First-principles data

[PBEsol] ordered Cs₀.₇₅Na₀.₂₅Pb (P2₁/m), Pb-site As (5-fold site), substituted fraction x = 1/16 (remark: doubtful): energy of substitution = 0.02 eV
[HSE06] MgCd₃Hg₂Te₆ (P1), Te-site Sb (site 1 of 6), substituted fraction x = 1/12 (remark: doubtful: it includes the strain energy of another functional's geometry): energy of substitution = 2.12 eV
[r2SCAN+SOC] Ba₂AgCu (Pmc2₁), Ba-site Sr (next to 4 Ag and 3 Cu), substituted fraction x = 1/16 (remark: doubtful: it includes the strain energy of another functional's geometry): energy of substitution = -0.06 eV
[PBEsol] KGa₃ (F222), Ga-site Al (5-fold site), substituted fraction x = 1/18: energy of substitution = 0.30 eV
[PBEsol] V₃MnIr₄ (Cmmm), Ir-site Ru (site 2 of 2), substituted fraction x = 1/16: energy of substitution = 0.57 eV
[MACE-MPA-0 (machine-learned potential)] xifengite (Fe₅Si₃), Fe-site vanadium (8-fold site), substituted fraction x = 1/20: energy of substitution = 0.22 eV
[SevenNet-0 (machine-learned potential)] MgRh2BiO6 (R3), N substituting for O (3-fold site), 1 in 24: energy of substitution = 3.21 eV
[PBEsol+D3(BJ)] Mg₂CuGaSe₄ (I4̄2m), Se-site As, substituted fraction x = 1/20 (remark: doubtful: it includes the strain energy of another functional's geometry): energy of substitution = 2.13 eV
[HSE06+D3(BJ)] As₂SSe₂ (C2/m), Se-site I (3-fold site), substituted fraction x = 1/12 (remark: doubtful: it includes the strain energy of another functional's geometry): energy of substitution = 0.34 eV
[r2SCAN] Mg₃La₄ (Cmmm), Mg-site Al, substituted fraction x = 1/12: energy of substitution = -0.65 eV
[rVV10] ordered Ga₀.₅Al₀.₅Te₀.₃₇₅Se₀.₆₂₅ (P3m1), Te-site P (site 1 of 3), substituted fraction x = 1/9: energy of substitution = 0.75 eV
[vdW-DF2] HfCu₂ (P6/mmm), Cu-site Au, substituted fraction x = 1/24 (remark: doubtful: it includes the strain energy of another functional's geometry): energy of substitution = -0.29 eV
[r2SCAN] SrZnGa (P6₃/mmc), Zn-site Ni, substituted fraction x = 1/8 (remark: doubtful: it relaxed to a cell whose proportions differ from the given one's by over 8%): energy of substitution = 0.40 eV
[PBEsol] W₄AlSe₈ (F4̄3m), Se-site Cl (4-fold site), substituted fraction x = 1/16: energy of substitution = 0.23 eV
[r2SCAN+D3(BJ)] Sb₆Se₄Te₅ (C2/m), Se-site Br (3-fold site), substituted fraction x = 1/12: energy of substitution = -0.21 eV
[r2SCAN+SOC] Ti₂CN (P3m1), Ti-site Sn (site 1 of 6), substituted fraction x = 1/24 (remark: doubtful: it includes the strain energy of another functional's geometry): energy of substitution = 6.66 eV